Formula; System; Functional; Remark; Transition level above valence band of Al0.25Ga0.75N (+1/0) [eV]
V_Al near the Al2O3/Al0.25Ga0.75N(0001) interface; in Al0.25Ga0.75N, 0.8 Å from interface 1 (Al0.25Ga0.75N (0001), Ga face, against Al2O3), 3 N + 1 O neighbours; TASK; "one site in one model; a metastable level in HSE06; includes a wider rearrangement of the stack; not converged with the cell's size; a broken-symmetry spin state; the same calculation in HSE06 missed its lab check"; 2.14